Simulation summary

monoclinic Ba$_2$MgO$_6$H$_6$ (P2$_1$/c) was studied in DFT (r2SCAN), where its m$_h$* (∥ b) equals 2.4 mₑ, its m$_h$ at 2° to the (100) plane normal equals 7.2 mₑ and its hole band mass in a direction inclined at 2° to [001] equals 20 mₑ.
GaCrMoO6 (P42nm) was studied in r2SCAN+U, where its hole effective mass in the ab plane equals 4.2 mₑ and its hole eff. mass (c direction) equals 17 mₑ.